1. second transition state in the aqueous oxidation of the Si-Si bond of Si(OH)2-Si on an edge of a ten-atom cage cut from silicon and capped with H, as on a (100) face (a cluster model of silicon) by H2O2 with F⁻, 3 further explicit waters, etchant at 1 mol/L, its parts already together, multistep oxidation; at this point: Si-Si breaks: ωB97M-V/SMD//B3LYP-D4 bond order (Wiberg) of the Si–Si linkage to the departing fragment 0.10, IAO charge on the central Si atom 1.58 e, IAO partial charge of the leaving silicon atom -0.42 e
2. Pd in place of one Ni atom 3.8 Å below the Si-terminated NiSi2(111) surface: RPBE on rescaled rev-vdW-DF2 geometries (remark: the same calculation in rev-vdW-DF2 missed its lab check on pure metals) substitution energy ΔE$_{sub}$ (Pd source: solid Pd, Ni sink: bulk ferromagnetic Ni) 0.61 eV
3. unbroken Hf-O bond near the interface between amorphous HfO$_2$ and a single WS$_2$ layer, 2.2 Å into the amorphous HfO2 from interface 1, total charge 0, reaction: Hf-O + HF → Hf-F + H-O: RPBE (remark: one path at one site in one model; the start was held apart, and is no minimum; not checked against measurements) energy difference between final and initial states, E$_f$ − E$_i$ -1.34 eV
4. alpha-cristobalite SiO$_2$ (101) surface carrying 4.9 × 10¹⁴ single silanols/cm², band of the Si-O stretch of OH bonded to Si (mixed with the motion of the slab's own bonds; the lower in wavenumber of 2 such; 2 modes per cell) at the reacting site after the step O-H* + SiMe3(OMe) → O-SiMe2(OMe)* + CH4, cell area 1.6 nm²: DFT (PBEsol) (remark: not checked against measurements; the product may have lower forms; rough, from few k-points) in-plane infrared intensity I$_x$ + I$_y$ per cell 130 km/mol
5. β-Si$_3$N$_4$(0001) (NH$_2$: 6.0 nm⁻², NH: 6.0 nm⁻²), band of the free N-H stretch of hydrogen-bonded NH2 bonded to Si (one mode per cell) at the reacting site after the step N-HfCl2(NH2)* + NH3 → N-HfCl(NH2)2* + HCl (earlier: HfCl4 binds at N-H and loses Cl as HCl, then NH3 replaces the grafted group's Cl with NH2, releasing HCl), cell area 1.5 nm²: DFT (PBEsol) (remark: not checked against measurements; the product may have lower forms) absolute IR intensity A per cell (E-field perpendicular to the surface) 1.9 km/mol
6. amorphous indium gallium zinc oxide (In:Ga:Zn = 1:3:2 in atomic ratio) with interstitial hydrogen, structure 3, 168 atoms per cell, E$_F$ = E$_C$, μ = ½E(H$_2$): HISS (remark: a learned potential made the glass; the activation energy is too high, to judge by measurements) E$_f$ + E$_m$ (lowest formation energy, long-range migration barrier), q = +1 1.07 eV
7. initially bare Au(111), after adsorbing 3.4 Cl per nm², reaction HCl(g) → Cl(surface) + 1/2 H2(g), 0.87 nm² cell: r2SCAN+rVV10 (remark: this method missed its lab check) average ΔE of reaction over the coverage range from zero to the present coverage -0.34 eV
8. amorphous oxide of Ga and Zn in the atomic ratio 5:1, O atom (bonded to 3 Ga at 1.83 to 2.02 Å), undefected host, quenched structure no. 5: DFT (r2SCAN) (remark: such values missed their lab check; a learned potential made the glass) ¹⁷O quadrupolar coupling constant C_Q 5.76 MHz, EFG tensor asymmetry 0.57